DFT results

Within r²SCAN, a Hf atom occupying a Ti lattice site in titanium silicide (TiSi2) (C2/c, monoclinic) (on 1 of 10 sublattice sites) is found to have a unit-cell edge length a of 3.542 Å, a b-axis length of 13.64 Å, a lattice parameter c of 3.572 Å, a mean dopant–neighbour distance over the 10 closest atoms of 2.718 Å and a change in average atomic volume of 1.570 %.

Within r²SCAN, a Ge atom occupying a Te lattice site in stannite-type Cu2CdSiTe4 (5% Ge substitution) is found to have a unit-cell edge length a of 6.105 Å, a lattice parameter c of 11.90 Å, a mean dopant–neighbour distance over the 4 closest atoms of 2.451 Å and a change in average atomic volume of -1.012 %.

Within SOGGA, a neutral native Ti interstitial in intermetallic Ti5Pd (P4/mmm, tetragonal) (calculated in a cell of 24 atoms) is found to have a D(E) averaged from about 0.4 eV below to about 0.4 eV above E_F of 1.157 states/eV per atom.

A Sb atom occupying a Pb lattice site (8-fold site) in antiferroelectric PbZrO3 (on 1 of 8 sublattice sites) was studied in optB88-vdW (remark: doubtful: it includes the strain energy of another functional's geometry), where its energy of substitution equals 1.98 eV.